compound & symmetry & method & energy above hull [meV/atom] & cohesive energy [eV/atom] & density [g/cm³] & formation energy with spin-orbit coupling [eV/atom] \\
\hline
gadolinium diiodide & No. 160 & r2SCAN+rVV10 & 0.0 & 3.93 & 6.24 & -1.516 \\